Relaxed structures from a DFT study of these cases:
- bis(1-dimethylamino-2-propoxo)nickel adsorbed on amorphous SiO2 with 4.1 OH per nm²
- the reaction O-H* + Ni(dmap)2 → O-Ni(dmap)* + Hdmap (Ni(dmap)2 = bis(1-dimethylamino-2-propoxo)nickel) on amorphous SiO2 with 4.1 OH per nm²

They can include metastable forms and reference structures, such as a clean host or a free molecule. Learned potentials proposed many of the starting structures, and made any amorphous part.

A slab (C10H36N2NiO62Si29), relaxed in r2SCAN+rVV10 with the first 34 atoms held:
140
Lattice="12.0481 0 0 -0.1842 12.0409 0 0 0 32.5" pbc="T T F"
H 6.495 8.504 6
H 1.397 2.37 6.221
H 5.891 4.253 6.189
H 11.44 11.547 6.236
O 0.269 11.59 6.618
O 0.771 2.226 6.933
O 8.161 3.645 7.092
H 10.634 4.226 7.212
Si 6.606 3.958 7.436
Si 6.571 8.685 7.449
Si 0.771 0.764 7.654
O 7.192 10.182 7.744
H 2.94 4.14 7.884
Si 9.444 3.98 8.027
O 5.941 2.668 8.148
O 7.549 7.546 8.092
O 5.076 8.57 8.086
O 2.237 0.405 8.21
O 6.488 5.182 8.481
O 9.145 0.083 8.704
O 11.695 0.874 8.784
O 9.067 5.368 8.81
O 3.884 10.753 8.875
O 9.703 2.679 8.951
Si 7.654 6.183 8.968
Si 7.948 10.878 9
Si 3.326 0.06 9.346
Si 10.2 1.178 9.301
Si 4.285 9.267 9.312
O 8.806 9.659 9.647
O 2.968 8.441 9.835
O 6.863 11.426 10.101
O 5.329 9.28 10.562
O 2.308 11.819 10.685
Si 3.027 4.297 9.328
O 3.047 5.894 9.451
O 4.471 1.162 9.66
Si 5.369 2.509 9.667
O 4.389 3.74 9.995
O 1.811 3.61 10.155
O 7.314 6.413 10.536
Si 2.852 7.017 10.563
O 6.537 2.611 10.799
O 10.349 1.096 10.902
O 1.394 6.765 11.234
Si 9.199 9.462 11.212
O 11.728 3.285 11.535
O 10.684 9.991 11.486
O 4.119 7.035 11.591
Si 1.294 3.319 11.663
O 9.006 7.943 11.7
Si 7.11 11.466 11.718
O 9.042 3.171 11.785
Si 10.459 2.362 11.915
Si 4.958 8.407 11.911
Si 7.611 2.417 12
Si 7.655 7.081 11.963
Si 2.001 0.291 12.133
O 7.96 0.846 12.054
O 8.179 10.338 12.093
O 1.95 1.927 12.216
O 0.325 11.796 12.34
O 6.4 7.99 12.488
O 1.687 4.581 12.647
Si 1.151 6.13 12.71
Si 11.42 10.588 12.793
O 5.886 11.286 12.765
O 3.976 9.267 12.859
O 7.926 6.048 13.173
O 11.699 6.163 13.32
O 0.237 9.336 13.34
O 2.747 11.636 13.269
O 10.755 1.831 13.399
O 7.103 2.757 13.502
O 1.957 7.192 13.659
O 10.384 11.239 13.866
Si 3.366 10.295 13.953
H 3.847 5.325 14.149
Si 1.166 8.466 14.336
Si 5.98 11.246 14.423
Si 10.331 0.692 14.471
H 5.361 4.535 14.656
H 5.235 6.305 14.673
Si 8.267 6.454 14.725
O 9.719 7.193 14.729
C 4.693 5.377 14.84
Si 11.206 6.593 14.837
O 8.811 1.065 14.858
Si 7.402 1.864 14.858
O 2.287 9.492 14.874
O 6.27 0.719 14.966
H 7.166 9.38 14.973
O 7.184 10.355 14.99
O 4.545 10.718 14.951
O 7.177 7.497 15.295
O 0.174 7.75 15.402
H 4.626 2.698 15.566
O 8.495 5.137 15.638
H 2.593 4.081 15.671
H 7.927 4.328 15.741
O 11.3 0.772 15.771
O 11.263 5.321 15.84
H 10.373 4.942 15.948
H 2.487 6.529 15.943
O 7.325 2.872 16.101
N 4.206 5.349 16.24
H 6.677 7.265 16.165
H 11.291 1.594 16.264
H 3.988 7.448 16.253
H 2.686 1.435 16.43
C 3.343 4.154 16.468
C 3.413 6.565 16.518
C 4.232 2.938 16.565
H 6.441 2.989 16.709
H 4.198 0.873 17.143
C 3.51 1.716 17.091
O 5.314 3.298 17.426
H 2.83 4.304 17.422
Ni 5.604 5.131 17.537
O 6.049 6.915 17.485
H 3.18 6.602 17.581
H 8.062 7.07 17.947
H 7.08 9.332 17.856
H 8.584 4.982 18.044
H 3.112 1.911 18.09
H 7.956 3.371 18.401
C 7.073 7.257 18.401
C 8.081 4.376 18.794
C 6.981 8.728 18.759
N 6.753 4.949 19.094
H 6.011 8.944 19.213
H 7.775 9.017 19.452
C 6.891 6.347 19.593
H 5.996 3.1 19.733
H 8.682 4.344 19.711
C 6.099 4.112 20.117
H 5.953 6.609 20.089
H 5.109 4.511 20.331
H 7.71 6.405 20.322
H 6.699 4.11 21.034

A slab (C10H36N2NiO62Si29), relaxed in r2SCAN+rVV10 with the first 34 atoms held:
140
Lattice="12.0481 0 0 -0.1842 12.0409 0 0 0 32.5" pbc="T T F"
H 6.495 8.504 6
H 1.397 2.37 6.221
H 5.891 4.253 6.189
H 11.44 11.547 6.236
O 0.269 11.59 6.618
O 0.771 2.226 6.933
O 8.161 3.645 7.092
H 10.634 4.226 7.212
Si 6.606 3.958 7.436
Si 6.571 8.685 7.449
Si 0.771 0.764 7.654
O 7.192 10.182 7.744
H 2.94 4.14 7.884
Si 9.444 3.98 8.027
O 5.941 2.668 8.148
O 7.549 7.546 8.092
O 5.076 8.57 8.086
O 2.237 0.405 8.21
O 6.488 5.182 8.481
O 9.145 0.083 8.704
O 11.695 0.874 8.784
O 9.067 5.368 8.81
O 3.884 10.753 8.875
O 9.703 2.679 8.951
Si 7.654 6.183 8.968
Si 7.948 10.878 9
Si 3.326 0.06 9.346
Si 10.2 1.178 9.301
Si 4.285 9.267 9.312
O 8.806 9.659 9.647
O 2.968 8.441 9.835
O 6.863 11.426 10.101
O 5.329 9.28 10.562
O 2.308 11.819 10.685
Si 3.02 4.294 9.329
O 3.028 5.89 9.456
O 4.471 1.162 9.66
Si 5.368 2.511 9.67
O 4.386 3.743 9.991
O 1.808 3.593 10.15
O 7.313 6.416 10.535
Si 2.854 7.018 10.567
O 6.525 2.609 10.817
O 10.348 1.091 10.9
Si 9.193 9.467 11.215
O 1.406 6.781 11.258
O 11.725 3.271 11.541
O 10.678 9.99 11.504
O 4.132 7.031 11.58
Si 1.29 3.312 11.661
O 8.998 7.951 11.707
Si 7.108 11.489 11.706
O 9.038 3.182 11.757
Si 10.445 2.359 11.913
Si 4.965 8.4 11.91
O 7.972 0.855 12.05
Si 7.615 2.429 12.01
Si 7.655 7.075 11.964
Si 1.997 0.282 12.137
O 8.164 10.346 12.102
O 1.946 1.918 12.218
O 0.322 11.789 12.371
O 6.407 7.99 12.495
O 1.686 4.574 12.636
Si 1.167 6.126 12.728
O 5.863 11.338 12.732
Si 11.405 10.585 12.819
O 3.984 9.267 12.852
O 7.936 6.037 13.165
O 11.705 6.168 13.315
O 2.751 11.627 13.272
O 10.697 1.831 13.4
O 0.225 9.338 13.378
O 7.148 2.757 13.526
O 1.963 7.178 13.694
O 10.328 11.234 13.86
Si 3.37 10.28 13.951
Si 1.167 8.452 14.359
Si 5.955 11.291 14.381
Si 10.338 0.707 14.511
H 8.011 10.406 14.515
Si 8.278 6.437 14.717
O 9.718 7.203 14.706
Si 11.205 6.582 14.833
O 8.783 0.984 14.891
Si 7.407 1.866 14.887
H 2.852 3.028 14.888
O 2.294 9.487 14.877
O 7.123 10.265 14.868
O 4.562 10.709 14.942
O 6.248 0.738 14.97
H 1.072 2.906 14.985
H 7.019 8.263 15.148
O 7.139 7.337 15.404
O 0.161 7.748 15.421
C 1.969 3.266 15.49
H 1.907 4.344 15.629
O 8.46 5.083 15.608
H 1.706 0.844 15.742
O 11.362 0.868 15.693
H 9.413 4.922 15.795
O 11.143 5.289 15.781
H 7.587 3.725 16.043
O 7.267 2.807 16.178
H 3.302 0.896 16.528
C 2.24 1.137 16.647
H 11.815 5.071 16.576
H 11.626 0.872 16.679
N 2.067 2.616 16.812
H 0.631 10.785 16.797
H 4.135 3.057 16.97
H 9.58 2.733 17.44
H 2.224 10.525 17.525
C 3.215 3.185 17.552
H 3.026 4.241 17.726
O 0.564 4.736 17.692
C 1.254 11.005 17.667
C 1.583 0.464 17.838
Ni 0.465 2.89 17.851
H 11.119 7.05 17.899
O 0.304 1.065 17.986
H 10.036 4.85 18.206
H 0.745 7.275 18.409
H 10.001 1.342 18.458
C 9.787 2.409 18.457
H 3.324 2.671 18.506
H 0.775 10.577 18.549
H 2.178 0.666 18.744
C 11.842 6.818 18.682
C -0.033 5.318 18.842
N 10.964 3.132 18.98
C 10.695 4.597 19.039
H 8.91 2.613 19.081
H 11.496 7.267 19.615
H 0.622 5.129 19.707
H 10.184 4.85 19.975
H 11.589 1.573 20.227
C 11.299 2.616 20.322
H 0.081 3.187 20.737
H 10.43 2.709 20.985

A slab (C10H36N2NiO62Si29), relaxed in r2SCAN+rVV10 with the first 34 atoms held:
140
Lattice="12.0481 0 0 -0.1842 12.0409 0 0 0 32.5" pbc="T T F"
H 6.495 8.504 6
H 1.397 2.37 6.221
H 5.891 4.253 6.189
H 11.44 11.547 6.236
O 0.269 11.59 6.618
O 0.771 2.226 6.933
O 8.161 3.645 7.092
H 10.634 4.226 7.212
Si 6.606 3.958 7.436
Si 6.571 8.685 7.449
Si 0.771 0.764 7.654
O 7.192 10.182 7.744
H 2.94 4.14 7.884
Si 9.444 3.98 8.027
O 5.941 2.668 8.148
O 7.549 7.546 8.092
O 5.076 8.57 8.086
O 2.237 0.405 8.21
O 6.488 5.182 8.481
O 9.145 0.083 8.704
O 11.695 0.874 8.784
O 9.067 5.368 8.81
O 3.884 10.753 8.875
O 9.703 2.679 8.951
Si 7.654 6.183 8.968
Si 7.948 10.878 9
Si 3.326 0.06 9.346
Si 10.2 1.178 9.301
Si 4.285 9.267 9.312
O 8.806 9.659 9.647
O 2.968 8.441 9.835
O 6.863 11.426 10.101
O 5.329 9.28 10.562
O 2.308 11.819 10.685
Si 3.018 4.297 9.327
O 3.021 5.893 9.455
O 4.472 1.164 9.66
Si 5.368 2.514 9.673
O 4.383 3.744 9.991
O 1.802 3.602 10.146
O 7.321 6.42 10.536
Si 2.852 7.019 10.568
O 6.524 2.62 10.822
O 10.35 1.096 10.902
Si 9.197 9.47 11.213
O 1.402 6.781 11.264
O 11.718 3.288 11.537
O 10.684 9.995 11.488
O 4.131 7.028 11.579
Si 1.285 3.316 11.655
O 8.999 7.959 11.717
Si 7.108 11.487 11.705
O 9.037 3.178 11.784
Si 10.449 2.365 11.914
Si 4.956 8.403 11.912
O 7.966 0.857 12.041
Si 7.606 2.429 12.023
Si 7.652 7.082 11.968
Si 2.01 0.285 12.139
O 8.184 10.36 12.103
O 1.933 1.919 12.203
O 0.338 11.778 12.369
O 6.402 7.996 12.492
O 1.682 4.574 12.639
Si 1.173 6.127 12.734
O 5.868 11.31 12.725
O 3.952 9.262 12.837
Si 11.429 10.568 12.8
O 7.94 6.047 13.169
O 0.224 9.303 13.347
O 2.772 11.64 13.268
O 10.743 1.83 13.401
O 11.715 6.144 13.352
O 7.14 2.745 13.541
O 1.965 7.184 13.696
O 10.373 11.212 13.873
Si 3.371 10.286 13.951
H 3.227 3.075 14.129
Si 1.175 8.459 14.357
H 8.014 10.351 14.445
Si 5.968 11.252 14.378
Si 10.336 0.692 14.468
Si 8.241 6.443 14.731
O 8.788 0.943 14.828
Si 11.203 6.607 14.845
O 9.705 7.174 14.761
O 7.145 10.224 14.844
Si 7.413 1.832 14.89
O 2.272 9.516 14.872
O 4.582 10.661 14.927
O 6.274 0.695 14.955
C 3.765 2.813 15.045
H 4.804 3.121 14.954
H 7.02 8.311 15.148
H 3.726 1.742 15.231
H 1.217 3.287 15.405
H 2.483 5.36 15.385
O 7.107 7.372 15.374
O 0.159 7.764 15.42
O 8.361 5.082 15.615
H 4.245 5.191 15.552
O 11.318 0.922 15.734
H 9.265 4.905 15.924
O 11.13 5.326 15.85
H 11.91 4.787 16.019
C 3.286 4.988 16.036
H 7.535 3.686 16.082
O 7.328 2.737 16.202
N 3.171 3.513 16.198
C 1.768 3.094 16.341
H 11.373 0.249 16.414
H 1.744 2.026 16.549
H 2.996 7.678 16.805
H 4.701 7.174 16.898
H 1.312 3.624 17.179
C 3.313 5.612 17.42
C 3.717 7.077 17.364
O 3.919 1.286 17.493
H 5.31 11.141 17.58
H 3.608 10.687 17.663
Ni 4.106 3.084 17.818
H 2.288 5.557 17.853
O 4.222 4.879 18.177
C 4.427 11.14 18.223
H 3.778 7.478 18.377
C 4.248 0.523 18.614
H 6.281 1.15 18.64
H 6.934 3.291 18.687
H 4.629 10.522 19.102
H 3.398 0.469 19.326
C 5.411 1.218 19.299
N 5.074 2.663 19.415
C 6.298 3.473 19.551
H 6.017 4.523 19.577
H 5.67 0.81 20.286
H 3.299 2.306 20.494
H 6.829 3.193 20.47
C 4.195 2.919 20.571
H 3.916 3.971 20.558
H 4.72 2.678 21.505

A slab (C10H36N2NiO62Si29), relaxed in r2SCAN+rVV10 with the first 34 atoms held:
140
Lattice="12.0481 0 0 -0.1842 12.0409 0 0 0 32.5" pbc="T T F"
H 6.495 8.504 6
H 1.397 2.37 6.221
H 5.891 4.253 6.189
H 11.44 11.547 6.236
O 0.269 11.59 6.618
O 0.771 2.226 6.933
O 8.161 3.645 7.092
H 10.634 4.226 7.212
Si 6.606 3.958 7.436
Si 6.571 8.685 7.449
Si 0.771 0.764 7.654
O 7.192 10.182 7.744
H 2.94 4.14 7.884
Si 9.444 3.98 8.027
O 5.941 2.668 8.148
O 7.549 7.546 8.092
O 5.076 8.57 8.086
O 2.237 0.405 8.21
O 6.488 5.182 8.481
O 9.145 0.083 8.704
O 11.695 0.874 8.784
O 9.067 5.368 8.81
O 3.884 10.753 8.875
O 9.703 2.679 8.951
Si 7.654 6.183 8.968
Si 7.948 10.878 9
Si 3.326 0.06 9.346
Si 10.2 1.178 9.301
Si 4.285 9.267 9.312
O 8.806 9.659 9.647
O 2.968 8.441 9.835
O 6.863 11.426 10.101
O 5.329 9.28 10.562
O 2.308 11.819 10.685
Si 3.021 4.297 9.331
O 3.024 5.892 9.468
O 4.473 1.162 9.662
Si 5.372 2.511 9.673
O 4.386 3.741 9.993
O 1.804 3.604 10.154
O 7.308 6.42 10.532
Si 2.85 7.023 10.577
O 6.534 2.61 10.819
O 10.355 1.091 10.902
Si 9.202 9.46 11.208
O 1.405 6.789 11.28
O 10.697 9.972 11.461
O 11.727 3.272 11.561
O 4.128 7.038 11.59
Si 1.292 3.32 11.665
O 9.002 7.946 11.703
Si 7.116 11.482 11.705
O 9.053 3.166 11.793
Si 10.461 2.342 11.939
Si 4.964 8.406 11.914
O 7.979 0.848 12.047
Si 7.621 2.421 12.017
Si 7.653 7.079 11.959
Si 2.001 0.286 12.134
O 8.173 10.338 12.095
O 1.951 1.922 12.208
O 0.327 11.79 12.364
O 6.408 7.995 12.495
O 1.69 4.581 12.647
O 5.875 11.331 12.736
Si 1.17 6.134 12.752
Si 11.411 10.574 12.781
O 3.982 9.274 12.856
O 7.934 6.036 13.154
O 0.245 9.334 13.337
O 2.763 11.643 13.27
O 10.746 1.804 13.423
O 11.717 6.161 13.366
O 7.143 2.741 13.532
O 1.967 7.191 13.717
O 10.295 11.202 13.784
Si 3.375 10.296 13.954
Si 1.17 8.479 14.356
Si 5.972 11.276 14.384
Si 10.359 0.648 14.503
H 8.016 10.362 14.485
H 2.916 2.451 14.628
Si 8.276 6.433 14.705
O 9.709 7.211 14.707
O 8.812 0.983 14.879
Si 7.431 1.852 14.89
H 1.347 3.254 14.904
Si 11.204 6.62 14.87
O 2.289 9.517 14.882
O 7.135 10.241 14.861
O 4.573 10.71 14.943
O 6.277 0.719 14.982
H 1.486 1.506 15.134
C 2.007 2.456 15.238
H 7.011 8.248 15.155
O 7.122 7.315 15.394
O 0.15 7.806 15.424
O 8.469 5.068 15.576
H 1.938 5.222 15.624
O 11.337 0.597 15.724
H 9.416 4.94 15.803
O 11.154 5.375 15.883
H 7.615 3.708 16.045
H 3.964 3.957 16.149
O 7.294 2.791 16.183
H 4.122 1.488 16.509
H 11.949 5.114 16.54
H 11.818 0.857 16.606
N 2.362 2.65 16.66
C 2.164 5.08 16.694
H 3.635 6.667 16.679
C 3.119 3.917 16.847
H 2.641 0.588 16.955
C 3.197 1.511 17.095
C 2.743 6.37 17.237
H 2.006 7.169 17.16
H 10.013 2.262 17.372
O 0.967 4.734 17.384
H 9.914 4.026 17.506
Ni 0.758 2.925 17.68
O 0.452 1.116 17.831
H 3.511 3.907 17.867
C 10.007 3.1 18.065
H 3.435 1.624 18.152
H 3.009 6.246 18.289
H 10.651 0.426 18.422
H 9.153 3.005 18.744
N 11.27 3.153 18.834
C 11.609 0.741 18.866
H 11.231 5.248 18.976
H 0.106 10.769 19.001
C 11.293 4.388 19.637
C 11.385 1.97 19.726
C -0.054 11.622 19.66
H 0.906 11.905 20.098
H 0.18 4.441 20.19
H 10.447 4.39 20.335
H 10.494 1.892 20.363
H 0.212 2.132 20.361
H 11.314 11.318 20.46

A slab (C10H36N2NiO62Si29), relaxed in r2SCAN+rVV10 with the first 34 atoms held:
140
Lattice="12.0481 0 0 -0.1842 12.0409 0 0 0 32.5" pbc="T T F"
H 6.495 8.504 6
H 1.397 2.37 6.221
H 5.891 4.253 6.189
H 11.44 11.547 6.236
O 0.269 11.59 6.618
O 0.771 2.226 6.933
O 8.161 3.645 7.092
H 10.634 4.226 7.212
Si 6.606 3.958 7.436
Si 6.571 8.685 7.449
Si 0.771 0.764 7.654
O 7.192 10.182 7.744
H 2.94 4.14 7.884
Si 9.444 3.98 8.027
O 5.941 2.668 8.148
O 7.549 7.546 8.092
O 5.076 8.57 8.086
O 2.237 0.405 8.21
O 6.488 5.182 8.481
O 9.145 0.083 8.704
O 11.695 0.874 8.784
O 9.067 5.368 8.81
O 3.884 10.753 8.875
O 9.703 2.679 8.951
Si 7.654 6.183 8.968
Si 7.948 10.878 9
Si 3.326 0.06 9.346
Si 10.2 1.178 9.301
Si 4.285 9.267 9.312
O 8.806 9.659 9.647
O 2.968 8.441 9.835
O 6.863 11.426 10.101
O 5.329 9.28 10.562
O 2.308 11.819 10.685
Si 3.011 4.292 9.328
O 3.006 5.888 9.457
O 4.47 1.165 9.662
Si 5.364 2.517 9.668
O 4.379 3.747 9.989
O 1.803 3.582 10.148
O 7.324 6.418 10.537
Si 2.848 7.019 10.568
O 6.53 2.636 10.802
O 10.349 1.091 10.902
Si 9.196 9.477 11.218
O 1.399 6.784 11.266
O 10.681 9.999 11.513
O 11.727 3.266 11.551
O 4.131 7.025 11.574
Si 1.293 3.302 11.661
O 9 7.963 11.714
Si 7.107 11.493 11.706
O 9.045 3.179 11.786
Si 10.449 2.352 11.923
Si 4.96 8.398 11.907
O 7.958 0.87 12.022
Si 7.605 2.441 12.004
Si 7.656 7.083 11.966
Si 2.017 0.278 12.144
O 8.184 10.37 12.105
O 1.953 1.914 12.223
O 0.344 11.777 12.38
O 6.405 7.997 12.486
O 1.687 4.569 12.632
Si 1.171 6.12 12.732
O 5.868 11.326 12.733
O 3.965 9.258 12.839
Si 11.435 10.568 12.823
O 7.938 6.055 13.174
O 11.714 6.134 13.348
O 2.77 11.624 13.277
O 10.73 1.811 13.409
O 0.237 9.305 13.366
O 7.107 2.764 13.51
O 1.971 7.165 13.697
O 10.41 11.22 13.92
Si 3.378 10.27 13.956
H 3.552 3.737 14.185
Si 1.182 8.439 14.365
Si 5.957 11.284 14.386
Si 10.295 0.695 14.497
H 8.04 10.484 14.596
Si 8.231 6.484 14.732
O 8.724 0.926 14.76
Si 11.195 6.597 14.84
O 9.709 7.188 14.75
Si 7.384 1.857 14.858
O 2.294 9.482 14.879
O 7.14 10.281 14.877
O 4.581 10.665 14.937
O 6.215 0.741 14.953
H 1.84 2.299 15.13
H 4.552 2.541 15.05
C 4.091 3.524 15.116
H 7.054 8.392 15.121
H 4.856 4.278 15.293
O 7.115 7.45 15.345
H 1.895 4.977 15.368
O 0.168 7.736 15.423
O 8.314 5.143 15.647
O 11.089 5.314 15.839
O 11.063 0.948 15.886
H 7.51 3.725 16.044
H 11.864 4.779 16.032
H 9.212 4.945 15.959
H 1.322 11.716 15.993
H 11.865 0.475 16.124
H 3.66 0.868 16.07
C 2.182 2.42 16.169
O 7.352 2.766 16.165
N 3.156 3.542 16.261
C 2.471 4.84 16.295
H 3.214 5.63 16.384
C 2.863 1.196 16.766
H 1.326 2.672 16.804
C 1.905 0.029 16.952
H 1.816 4.88 17.167
H 2.247 11.228 17.402
H 1.098 0.316 17.635
O 4.937 4.885 17.728
Ni 4.151 3.244 17.882
H 6.54 6.976 17.867
O 3.383 1.58 17.995
H 6.936 4.55 18.161
H 6.848 2.373 18.447
C 6.029 5.024 18.587
C 6.339 6.492 18.823
H 5.75 1.064 18.914
C 6.206 1.998 19.239
H 5.48 6.985 19.284
N 5.123 2.966 19.509
H 7.211 6.621 19.47
C 5.673 4.302 19.874
H 6.793 1.833 20.152
H 3.854 1.488 20.268
H 4.869 4.856 20.365
C 4.269 2.441 20.588
H 6.509 4.184 20.576
H 3.456 3.14 20.773
H 4.86 2.314 21.503

A slab (H12O60Si29), relaxed in r2SCAN+rVV10 with the first 34 atoms held:
101
Lattice="12.0481 0 0 -0.1842 12.0409 0 0 0 32.5" pbc="T T F"
H 6.495 8.504 6
H 1.397 2.37 6.221
H 5.891 4.253 6.189
H 11.44 11.547 6.236
O 0.269 11.59 6.618
O 0.771 2.226 6.933
O 8.161 3.645 7.092
H 10.634 4.226 7.212
Si 6.606 3.958 7.436
Si 6.571 8.685 7.449
Si 0.771 0.764 7.654
O 7.192 10.182 7.744
H 2.94 4.14 7.884
Si 9.444 3.98 8.027
O 5.941 2.668 8.148
O 7.549 7.546 8.092
O 5.076 8.57 8.086
O 2.237 0.405 8.21
O 6.488 5.182 8.481
O 9.145 0.083 8.704
O 11.695 0.874 8.784
O 9.067 5.368 8.81
O 3.884 10.753 8.875
O 9.703 2.679 8.951
Si 7.654 6.183 8.968
Si 7.948 10.878 9
Si 3.326 0.06 9.346
Si 10.2 1.178 9.301
Si 4.285 9.267 9.312
O 8.806 9.659 9.647
O 2.968 8.441 9.835
O 6.863 11.426 10.101
O 5.329 9.28 10.562
O 2.308 11.819 10.685
Si 3.016 4.297 9.329
O 3.018 5.892 9.459
O 4.471 1.164 9.66
Si 5.362 2.514 9.666
O 4.386 3.748 9.989
O 1.809 3.591 10.15
O 7.311 6.415 10.536
Si 2.85 7.02 10.573
O 6.528 2.618 10.806
O 10.337 1.09 10.903
Si 9.202 9.466 11.213
O 1.407 6.781 11.275
O 11.729 3.276 11.536
O 10.688 9.981 11.502
O 4.134 7.031 11.579
Si 1.298 3.312 11.665
O 9 7.949 11.706
Si 7.106 11.47 11.713
O 9.042 3.176 11.761
Si 10.456 2.362 11.907
Si 4.954 8.407 11.912
Si 7.613 2.433 11.994
Si 7.647 7.091 11.958
Si 1.998 0.281 12.136
O 7.935 0.855 12.081
O 8.183 10.351 12.091
O 1.942 1.915 12.214
O 0.323 11.781 12.353
O 6.404 8.004 12.491
O 1.698 4.57 12.638
Si 1.18 6.119 12.747
O 5.866 11.275 12.736
Si 11.421 10.573 12.815
O 3.964 9.26 12.855
O 7.917 6.048 13.165
O 2.747 11.623 13.266
O 10.719 1.837 13.399
O 11.722 6.139 13.353
O 0.229 9.321 13.375
O 7.148 2.794 13.514
O 1.971 7.178 13.707
O 10.367 11.237 13.87
Si 3.354 10.281 13.956
Si 1.169 8.448 14.372
Si 5.963 11.241 14.388
Si 10.335 0.692 14.478
Si 8.289 6.416 14.704
O 9.728 7.156 14.745
Si 7.399 1.843 14.816
H 7.209 9.413 14.801
O 6.268 0.713 14.929
O 8.815 1.07 14.906
Si 11.227 6.564 14.868
O 2.283 9.492 14.889
O 7.194 10.372 14.942
O 4.548 10.706 14.939
O 7.149 7.459 15.246
O 0.166 7.74 15.432
O 8.477 5.131 15.66
O 11.324 0.777 15.756
H 7.848 4.393 15.789
O 11.266 5.292 15.865
H 10.378 4.941 16.033
H 11.493 1.64 16.137
O 7.208 2.879 16.07
H 7.089 7.557 16.2
H 7.112 2.502 16.946

A slab (C10H36N2NiO62Si29), relaxed in r2SCAN+rVV10 with the first 34 atoms held:
140
Lattice="12.0481 0 0 -0.1842 12.0409 0 0 0 32.5" pbc="T T F"
H 6.495 8.504 6
H 1.397 2.37 6.221
H 5.891 4.253 6.189
H 11.44 11.547 6.236
O 0.269 11.59 6.618
O 0.771 2.226 6.933
O 8.161 3.645 7.092
H 10.634 4.226 7.212
Si 6.606 3.958 7.436
Si 6.571 8.685 7.449
Si 0.771 0.764 7.654
O 7.192 10.182 7.744
H 2.94 4.14 7.884
Si 9.444 3.98 8.027
O 5.941 2.668 8.148
O 7.549 7.546 8.092
O 5.076 8.57 8.086
O 2.237 0.405 8.21
O 6.488 5.182 8.481
O 9.145 0.083 8.704
O 11.695 0.874 8.784
O 9.067 5.368 8.81
O 3.884 10.753 8.875
O 9.703 2.679 8.951
Si 7.654 6.183 8.968
Si 7.948 10.878 9
Si 3.326 0.06 9.346
Si 10.2 1.178 9.301
Si 4.285 9.267 9.312
O 8.806 9.659 9.647
O 2.968 8.441 9.835
O 6.863 11.426 10.101
O 5.329 9.28 10.562
O 2.308 11.819 10.685
Si 3.01 4.299 9.329
O 3.013 5.894 9.465
O 4.472 1.163 9.663
Si 5.365 2.517 9.669
O 4.374 3.742 9.99
O 1.792 3.605 10.149
O 7.317 6.422 10.534
Si 2.849 7.023 10.578
O 6.532 2.641 10.801
O 10.355 1.095 10.902
Si 9.199 9.475 11.215
O 1.409 6.788 11.289
O 10.686 9.997 11.491
O 11.727 3.272 11.572
O 4.132 7.034 11.585
Si 1.292 3.318 11.663
O 9.001 7.961 11.71
Si 7.112 11.493 11.705
O 9.052 3.175 11.801
Si 10.457 2.343 11.942
Si 4.966 8.403 11.912
O 7.964 0.869 12.01
Si 7.61 2.44 12.002
Si 7.659 7.082 11.963
Si 2.007 0.286 12.133
O 8.179 10.361 12.104
O 1.955 1.921 12.201
O 0.336 11.79 12.373
O 6.409 7.993 12.497
O 1.702 4.574 12.645
O 5.875 11.338 12.741
Si 1.181 6.126 12.759
Si 11.43 10.572 12.805
O 3.98 9.27 12.852
O 7.948 6.04 13.157
O 0.261 9.317 13.327
O 2.769 11.641 13.268
O 10.741 1.794 13.423
O 11.733 6.146 13.381
O 7.101 2.753 13.508
O 1.983 7.18 13.724
O 10.379 11.201 13.879
Si 3.374 10.29 13.952
Si 1.18 8.467 14.357
Si 5.955 11.291 14.392
Si 10.31 0.667 14.514
H 2.95 2.335 14.565
H 8.013 10.428 14.565
O 8.718 0.906 14.737
Si 8.293 6.425 14.711
O 9.727 7.198 14.72
Si 7.393 1.845 14.851
H 1.378 3.128 14.855
Si 11.221 6.605 14.887
O 2.288 9.515 14.882
O 7.119 10.268 14.89
O 4.566 10.699 14.945
O 6.208 0.747 14.976
H 1.544 1.386 15.116
C 2.053 2.345 15.193
H 7.022 8.237 15.161
O 7.141 7.307 15.403
O 0.162 7.801 15.429
H 1.939 5.129 15.552
O 8.487 5.056 15.577
H 9.428 4.93 15.824
O 11.05 0.839 15.882
O 11.172 5.365 15.903
H 7.67 3.687 16.021
H 3.995 3.9 16.034
O 7.349 2.769 16.159
H 4.207 1.432 16.433
H -0.073 5.061 16.529
H 11.808 0.841 16.584
N 2.432 2.568 16.601
C 2.191 4.997 16.618
H 3.641 6.602 16.555
C 3.168 3.851 16.754
H 2.754 0.517 16.933
C 3.297 1.452 17.04
C 2.77 6.297 17.14
H 2.022 7.087 17.084
O 1.017 4.638 17.337
H 10.046 2.24 17.47
Ni 0.848 2.823 17.649
H 10.038 4.004 17.631
O 0.568 1.004 17.779
H 3.587 3.857 17.764
H 3.556 1.593 18.088
C 10.114 3.066 18.173
H 3.07 6.18 18.184
H 10.757 0.348 18.379
C 11.728 0.623 18.819
H 9.297 3.004 18.901
N 11.419 3.045 18.874
H 0.176 10.63 18.883
H 11.456 5.133 19.092
C 0.046 11.467 19.57
C 11.547 1.829 19.72
C 11.527 4.248 19.718
H 1.019 11.71 20.003
H 0.445 4.252 20.219
H 0.396 1.959 20.331
H 10.676 1.74 20.384
H 11.418 11.154 20.369
H 10.722 4.25 20.462
